DFT results

Task: estimate the DFT-r2SCAN result for antipolar orthorhombic (Pbca) Hf0.5Zr0.5O2 with Al on 6.25% of the cation sites and Ta on 6.25% of the cation sites (clamped to the polar phase's (001) plane at +2% biaxial strain, in its own lowest orientation, one quasi-random Hf14Zr14Al2Ta2O64 cell) (remark: not checked against measurements).
Answer: relative energy ΔE (vs. monoclinic film) 103.4 meV per formula unit